Calculated properties

r2SCAN predicts that interstitial Li at the perfect basal screw dislocation in AlN (space group P63mc) (Burgers vector 1/3⟨11-20⟩, line along ⟨11-20⟩, core structure: shuffle set, in the middle of a six-membered ring, one defect per 12.4 Å of line) has a dNN(Li) at the dislocation core, q = +1 of 1.92 Å, a Löwdin charge on Li at the dislocation core in charge state +1 of 0.84 e, a distance from the dislocation core center to the most stable site, q = +1 of 3.3 Å and an excess Voronoi volume, in the undecorated dislocation core, of the lowest-energy site for defect charge +1 of 1.2 %.
r2SCAN predicts that Li interstitial at the Si-core Lomer dislocation in cubic silicon carbide (space group F-43m) (Burgers vector 1/2⟨110⟩, line along ⟨110⟩, glide plane (001), core structure: 5/7 ring, one defect per 12.3 Å of line) (remark: the crystal between the cell's cores is strongly sheared) has a dNN(Li) at the dislocation core, q = +1 of 2.04 Å, a Löwdin charge on Li at the dislocation core in charge state +1 of 0.74 e, a distance from the dislocation core center to the most stable site, q = +1 of 0.1 Å and an excess Voronoi volume, in the undecorated dislocation core, of the lowest-energy site for defect charge +1 of 16.8 %.